1. orthorhombic Al6NiRh5 in Cmmm: HSE12 density of states within about 0.4 eV of the Fermi level 0.237 states/eV per atom
2. La2IrO5 in I4/m, at 2.5 GPa: DFT-PBEsol density of states within about 0.4 eV of the Fermi level 0.560 states/eV per atom
3. trigonal Al6As7BiIn2 in P3m1: SCAN+rVV10 density of states within about 0.4 eV of the Fermi level 0.132 states/eV per atom
4. orthorhombic Ag2Cu2Pd5Sn3 in Imm2: r2SCAN+rVV10+SOC density of states within about 0.4 eV of the Fermi level 0.365 states/eV per atom
5. orthorhombic EuIn2 in Imma, cell parameters taken from EuCd2: DFT-PBEsol density of states within about 0.4 eV of the Fermi level 1.778 states/eV per atom, spin polarisation near the Fermi level 72.06 %, shear modulus (Hill average) 36.46 GPa, Young's modulus (Hill average) 90.44 GPa, largest spin moment on one atom 6.986 μB, Poisson's ratio (Hill average) 0.240
6. triclinic Cr4P7Sb in P1, under 5 GPa: hybrid DFT (HSE06) density of states within about 0.4 eV of the Fermi level 0.180 states/eV per atom
7. orthorhombic CoCuSnTe4 in Imma: DFT (r2SCAN) density of states within about 0.4 eV of the Fermi level 0.374 states/eV per atom, shear modulus (Hill average) 28.83 GPa, Young's modulus (Hill average) 74.65 GPa, Poisson's ratio (Hill average) 0.294, longitudinal speed of sound in a polycrystal 3.811 km/s, transverse speed of sound in a polycrystal 2.057 km/s
8. monoclinic InSbSn in Cm: DFT-PBEsol density of states within about 0.4 eV of the Fermi level 0.452 states/eV per atom
9. Ge5Si3C6 in Cm, +2% biaxial strain in the (001) plane, other dimensions held: GFN1-xTB (tight binding) density of states within about 0.4 eV of the Fermi level 0.084 states/eV per atom
10. monoclinic GeNb4Si3W2 in Cm: DFT (r2SCAN) density of states within about 0.4 eV of the Fermi level 0.550 states/eV per atom, energy relative to the Amm2 order 1.139 meV/atom
11. rhombohedral Ba4BiO6 in R-3c, biaxial ε∥ = +2.4%, (10-10) plane: DFT (r2SCAN) density of states within about 0.4 eV of the Fermi level 0.235 states/eV per atom, energy relative to the unstrained cell 9.051 meV/atom, mean in-plane stress, positive in tension 3.011 GPa
12. tetragonal AuCu9Ni2 in P4/mmm: DFT (r2SCAN) density of states within about 0.4 eV of the Fermi level 0.482 states/eV per atom